| Formula | Symmetry | System | Theory | Remark | Result |
|---|---|---|---|---|---|
| α-quartz SiO2 | P3221 | Zr on Si's site next to interstitial F, charge 0, spin 1/2, about C1 symmetry, nucleus: O with 1 Si at 1.67 Å and 1 Zr at 2.16 Å, with the most spin | r²SCAN on HSE06 geometries | - | quadrupole coupling eQVzz/h of ¹⁷O -10.4 MHz; net spin on the atom (in its Voronoi cell) 0.704 electrons |
| perovskite-type BaTiO3 in which calcium replaces 1 of the barium atoms and zirconium replaces 1 of the titanium atoms in 8 formula units | - | one quasirandom arrangement, vanishing stress tensor, sp. gr. R3m | GGA-PBEsol | not checked against measurements | lowest zone-center optical phonon (40-atom cell, no LO-TO splitting) 59 cm-1; highest zone-center optical phonon (40-atom cell, no LO-TO splitting) 798 cm-1 |
| a-InGaZnO4 with 6.9 surface OH sites per nm² | - | band of the bend of OH bonded to Ga (the lower in wavenumber of 2 such; one mode per cell) at the reacting site before the step O-H* + AlMe3 → O-AlMe2* + CH4, 1.2 nm² surface cell | GGA-PBEsol | such values missed their lab check in r2SCAN+rVV10; one small patch, and a learned potential made the glass | harmonic wavenumber 814 cm-1 |
| m-ZrO2 | - | substitutional Sc on the Zr site, charge 0, spin 1/2, about C1 symmetry, nucleus: Zr with 7 O at 2.05 to 2.26 Å, 2.26 Å from the atom with the most spin | r²SCAN on HSE06 geometries | a lower, rearranged state exists; the isotropic part is numerically unsure by about 3 MHz; the isotropic part lacks core polarization; in a test radical the isotropic part was over 25% off the all-electron value | isotropic ⁹¹Zr hyperfine coupling a 8.14 MHz |
| amorphous Al2O3 with 7.2 OH per nm² | - | Ru atom (in a molecule with no bond to the surface; bonded to 7 C) of intact adsorbed tricarbonyl(2,3-dimethylbutadiene)ruthenium, coverage 0.90 per nm² | r²SCAN ΔSCF on r²SCAN+rVV10 geometries | not checked against measurements; one small patch, and a learned potential made the glass; the surface is metastable, as it has a lower form; less sure for a transition metal in a compound | core-level Ru 3d5/2 binding-energy shift (relative to Ru bonded to 7 C in gaseous Ru(dmbd)(CO)3) -0.23 eV; initial-state part of the Ru 3d5/2 shift (relative to Ru bonded to 7 C in gaseous Ru(dmbd)(CO)3) 0.51 eV; final-state (screening) part of the Ru 3d5/2 shift (relative to Ru bonded to 7 C in gaseous Ru(dmbd)(CO)3) -0.74 eV |
| amorphous In-Ga-Zn oxide (In:Ga:Zn = 1:4:1) | - | O atom (bonded to 2 Ga and 1 Zn; 2.75 Å from the defect) at interstitial H (charge -1; as H on metal; nearest metals In at 1.7 Å, Ga at 2.6 Å, In at 2.7 Å, Ga at 2.8 Å and Zn at 2.8 Å) | r2SCAN meta-GGA | not checked against measurements; a learned potential made the glass; usually not the lowest form at this charge; without the cell's charged background, about 0.2 eV higher per unit of positive charge; with the core hole its sign may differ | initial-state O 1s binding-energy shift (relative to its element's mean in the defect-free film) 0.31 eV; initial-state O 1s binding-energy shift (relative to the same atom without the defect) -0.15 eV |
| TiAlN2 | #141 | P in an interstitial position, P pushes one N aside and takes its lattice position, P2 atmosphere at 1 bar, barring compound formation | r²SCAN+rVV10 on rescaled r²SCAN geometries | not checked against measurements; the small cell strains the interstitial, raising its energy | log10 of the solubility in P atoms per host atom (100 °C) -94.7; log10 of the solubility in P atoms per host atom (400 °C) -54.7; log10 of the solubility in P atoms per host atom (800 °C) -36.1 |
| gas-phase oxidative-addition pathway from Pt(CH2CHCH2)2 + HCl to PtH(CH2CHCH2)2Cl | - | - | r²SCAN-D4//ωB97X-D3(BJ) | the same calculation in ωB97M-V missed its lab check on transition metals' reaction enthalpies; a species has a lower, rearranged form | reaction enthalpy at 298 K -1.9 kJ/mol |
| IrH(PF3)4 + N2O reaction IrH(PF3)4(g) + 4 N2O(g) → Ir(s) + 4 POF3(g) + 1/2 H2(g) + 4 N2(g) | - | - | r²SCAN+rVV10//rev-vdW-DF2 | this method missed its lab check, putting depositions too far uphill | electronic reaction energy -11.12 eV; reaction free energy with each gas at 1 bar (200 °C) -13.67 eV; reaction free energy with each gas at 1 bar (300 °C) -14.14 eV; reaction free energy with each gas at 1 bar (400 °C) -14.61 eV |
| rhombohedral Bi2Se3 | #166 | As in an interstitial position, chemical potentials referenced to the elemental phases | HSE06 hybrid DFT | a lower state may be missing; the guest may have taken a host atom's site; not checked against measurements | formation energy with Fermi level at valence band top (charge +1) 1.42 eV |
| SiC | #186 | substitutional Mg on the Si site at the C core of the basal 30° Shockley partial dislocation, 4H polytype, Burgers vector 1/3⟨1-100⟩, line along ⟨11-20⟩, glide plane (0001), core structure: glide set, with its core atoms paired along the line, one defect per 12.3 Å of line | r2SCAN meta-GGA | - | distance from Mg to its nearest atom (in the bulk, charge -2) 2.08 Å; Löwdin charge of Mg (in the bulk, charge -2) 1.58 e |
| aqueous cleavage of the Hf-O bond of Hf(OH)3-OTi(OH)3 (a cluster model of doped or mixed HfO2) by HCl | - | 3 additional explicit water molecules, 1 M pre-associated etchant, alternative to the lowest pathway found, incoming group binds to the metal first | ωB97M-V/C-PCM//B3LYP-D4 | this method missed its lab check; the metal has fewer neighbors than in many solids, so may react far more easily than its film; the metal may hold too few waters; ωB97M-V's barriers on metals are below measured ones; forms with a further bridge, which can be much lower, were left out | Gibbs energy barrier at 25 °C (largest rise from the reactants or any minimum reached first) 63.6 kJ/mol |
| GaN | - | Sc–B defect pair (Sc_{Ga}–B_{Ga}), charge 0, atom: B with 4 N at 1.61 to 1.74 Å, part of the defect | PBEsol ΔSCF on r²SCAN geometries | such values missed their lab check, which had only other elements | core-level B 1s binding-energy shift (relative to B on Ga's site at charge 0) -0.07 eV |
| Ti5Si3 | #193 | substitutional Sb on the Si site, element-rich limits at μi = μi(pure element) or where a vacancy formation energy reaches zero, other compounds neglected | RPBE on r²SCAN geometries | not checked against measurements | solution energy (Ti-rich, Sb from bulk Sb) -0.96 eV; solution energy (Si-rich, Sb from bulk Sb) 1.04 eV |
| AlN | P63mc | cleavage through a sheet of C on N sites in the (10-10) plane, wurtzite structure, 1.62 C per nm² or 1 per 4 primitive cells of the plane, neutral cell, cut between atomic planes 1.79 Å apart, with Al and N outermost on both sides, with C on the relaxed surface after cleaving | r2SCAN meta-GGA | - | Bader charge of C -2.22 e; shortest C-Al distance 1.873 Å; height of C above the outermost host atom 0.10 Å; magnetic moment of C 0.41 μB |
| amorphous In-Zn oxide (In:Zn = 2:1) | - | In atom (bonded to 5 O; to 6 O without the defect; 2.83 Å from the defect) at an O vacancy (charge 0; the missing O was bonded to 4 In; nearest metals In at 1.4 Å, In at 2.0 Å, In at 2.4 Å, In at 2.8 Å and Zn at 3.7 Å) | r2SCAN meta-GGA | such values missed their lab check, which had only other elements; a learned potential made the glass | quadrupole coupling C_Q of ¹¹⁵In -79 MHz; field-gradient asymmetry η 0.47 |
| CeO2 | #225 | CaF2 prototype, tensile axis ∥ [100], all other σij = 0 | r2SCAN meta-GGA | run without spin, though a magnetic state lies lower at the highest stress; past the first instability in r2SCAN | distance between the O-O neighbours that the load stretches most (at 52.5% tensile strain) 4.148 Å; distance between the O-O neighbours that the load stretches most (at 55% tensile strain) 4.216 Å; distance between the O-O neighbours that the load stretches most (at 57.5% tensile strain) 4.284 Å |
| InN:C (P6_3mc, N_C = 8.9×10²⁰ cm⁻³, substitutional on 2.78% of the In sublattice) | - | neutral dopants repeated periodically, r2SCAN lattice constants of the undoped host, site symmetry m (Cs), SOC neglected | r2SCAN meta-GGA | the same calculation in HSE06 missed its lab check | optical effective mass along c (undoped host with as many electrons in rigid bands) 0.402 m_e; optical effective mass perpendicular to c (undoped host with as many electrons in rigid bands) 0.440 m_e |
| HfB2 | #191 | Ca diffusion by exchange with a vacancy, substitutional on the Hf site, paired with V_Hf | optB86b-vdW on r²SCAN geometries | the same calculation in r2SCAN missed its lab check; may not be converged with the cell's size | activation energy of diffusion at a fixed vacancy concentration 6.50 eV |
| amorphous In-Ga-Zn-O (In:Ga:Zn = 1:1:4) | - | O atom (bonded to 2 Ga and 1 Zn at 1.84 to 1.95 Å), no defects, quench #5 | LAK on r²SCAN geometries | such values missed their lab check; a learned potential made the glass; the sign means little, as η is near 1 | quadrupole coupling C_Q of ¹⁷O 4.97 MHz |
| Cl diffusion along the Σ5 (310)[001] symmetric tilt grain boundary in fcc Ag | - | - | RPBE | the same calculation in r2SCAN missed its lab check | energy of the substitutional Cl above the most stable state of Cl there 0.00 eV; energy of the pair of substitutional Cl and a vacancy on Ag sites above the most stable state of Cl there 0.07 eV; energy of the Cl interstitial or interstitialcy above the most stable state of Cl there 0.24 eV |
| HfZrO4 | #7 | H–W defect pair (H_{i}–W_{Hf}), total spin moment of 2 μB in the +1 charge state and 1 μB in the 0 charge state, with a metastable structure in the +1 charge state | DD-r²SCAN + one-dimensional multiphonon theory with HSE06 coupling | a lower electronic state was found; one vibration describes it poorly; the host also self-traps holes; such values missed their lab check badly, and real capture can be far faster | direct multiphonon capture cross-section at 300 K (hole capture at charge 0) 7e-18 cm² |
| In-Zn-O in the amorphous phase (In:Zn at. ratio 5:1) | - | In atom (neighbours O at 2.12, 2.17, 2.18, 2.22 and 2.38 Å; H at 1.95 Å; nearest metal In at 3.06 Å; 1.92 Å from the defect) at an O vacancy holding one H (charge +1; as H on metal; the missing O was bonded to 3 In; nearest metals In at 1.9 Å, In at 2.0 Å, In at 2.1 Å, In at 3.6 Å and In at 3.7 Å) | HSE06 ΔSCF on r²SCAN geometries | not checked against measurements; a learned potential made the glass; without the cell's charged background, about 0.2 eV higher per unit of positive charge | core-level In 3d binding-energy shift (relative to its element's mean in the defect-free film) 0.42 eV |
| Ti substituting for Si at the (103)[010] symmetric tilt grain boundary in C11b MoSi2 | - | one solute atom per 0.99 nm² | GGA-PBEsol | not checked against measurements | segregation energy from a substitutional site in bulk MoSi2 (negative if bound) (most stable site) -1.45 eV |